Calculated properties

TaMoCoRh in Pmmm was studied in PBEsol, where its compression modulus equals 268 GPa. VMnCr in Cmme ((2+2) SL) was studied in PET-OMat-S (machine-learned potential), where its compression modulus equals 204 GPa. La$_2$Rh$_2$B$_2$CN in P4mm ((1+1) SL) was studied in PET-OMAD-S (machine-learned potential), where its compression modulus equals 156 GPa. ZrWSe$_4$ in R3m ((1+1) SL) was studied in optB88-vdW, where its compression modulus equals 43 GPa. LaCeCu$_2$Si$_2$ in P$\bar{6}$m2 ((2+2) SL) was studied in MACE-MPA-0 (machine-learned potential), where its compression modulus equals 69 GPa. SrLiP in P$\bar{6}$m2 was studied in HSE06, where its compression modulus equals 46 GPa. Within r²SCAN, ordered Cr$_2$Al$_{0.5}$Ga$_{0.5}$ in P4/nmm ((2+2) SL) is found to have a compression modulus of 205 GPa. Within PET-OMat-S (machine-learned potential), VFeNiPt in P4/mmm (1 + 1 superlattice) is found to have a compression modulus of 210 GPa. ordered ZrIn$_{0.5}$Ga$_{0.5}$ in Cmmm was studied in MACE-MPA-0 (machine-learned potential), where its compression modulus equals 99 GPa. MgSiAsP in P-4 (2 + 2 superlattice) was studied in PBEsol, where its compression modulus equals 68 GPa. Within EAM (force field), Mg$_4$NiPdAl$_2$ in P$\bar{3}$m1 ((2+2) SL) is found to have a compression modulus of 65 GPa. Within EAM (force field), MoFe$_3$Co in Cm is found to have a compression modulus of 183 GPa. Within r²SCAN, ordered HgSe$_{0.5}$S$_{0.5}$ in P$\bar{4}$m2 ((2+2) SL) is found to have a compression modulus of 54 GPa. LaAlTeSe in Pm ((1+1) SL) was studied in r²SCAN, where its compression modulus equals 53 GPa. TiPt4 in R-3m was studied in EAM (force field), where its compression modulus equals 219 GPa. Within GFN1-xTB (tight binding), InGaP2 in P3m1 (3 + 3 superlattice) is found to have a compression modulus of 70 GPa.